rev-vdW-DF2//r2SCAN+rVV10 predicts that the reaction Cu* + 2 HCl(g) + NH3(g) → CuCl2(NH3)(g) + H2(g) at the added Cu atom (originally bonded to 3 Cu) on (111) surface of copper with one adatom (1.37 nm² cell) (remark: not checked against measurements) has a ΔE_rxn per atom removed (overall reaction) of -0.53 eV. r2SCAN ΔSCF on r2SCAN+rVV10 geometries gives a C atom (bonded to H, C and N; one of 2 alike) of intact adsorbed 1,3-dimethylimidazol-2-ylidene on amorphous Al2O3 surface with OH at an areal density of 7.2 nm⁻² (coverage 0.90 per nm²) (remark: not checked against measurements; one small patch, and a learned potential made the glass; the surface is metastable, as it has a lower form) a core-level C 1s binding-energy shift (relative to C bonded to H, C and N in gaseous IMe) of 0.76 eV, an initial-state part of the C 1s shift (relative to C bonded to H, C and N in gaseous IMe) of 1.51 eV and a final-state (screening) part of the C 1s shift (relative to C bonded to H, C and N in gaseous IMe) of -0.75 eV.